DFT results

a-Si:H with 10 at.% H (H12Si108 model), reaction Si-Si + NH3 → Si-NH2 + H-Si of one molecule with one Si-Si bond, at one 2.48 Å bond picked for a low transition state, with the attacked Si bonded to 1 H and 3 Si, and the leaving Si to 4 Si at angles of 101°, 118° and 126° to the bond, with the molecule beside it, before it reacts / r2SCAN+rVV10 (remark: a learned potential made the glass; other bonds change too) / distance d between the Si at the site of attack and the leaving Si 2.49 Å / internuclear distance r between the attacked silicon and the nitrogen of the attacking molecule 4.03 Å / distance between the attacking molecule's nitrogen and the transferring hydrogen 1.03 Å / distance between the leaving Si and the transferred H 3.89 Å
non-crystalline SiC hydrogenated to 42 at.% H (cell formula Si40C44H60), reaction Si-Si + HCl → Si-Cl + H-Si of one molecule with one Si-Si bond, at one 2.39 Å bond picked as typical, with the attacked Si bonded to 1 H, 2 C and 1 Si, and the leaving Si to 2 C and 2 Si at angles of 95°, 115° and 130° to the bond, with the molecule beside it, before it reacts / r2SCAN+rVV10 (remark: the glass is a bond-switching model) / distance d between the Si at the site of attack and the leaving Si 2.38 Å / internuclear distance r between the attacked silicon and the chlorine of the attacking molecule 4.58 Å / distance between the attacking molecule's chlorine and the transferring hydrogen 1.29 Å / distance between the leaving Si and the transferred H 5.43 Å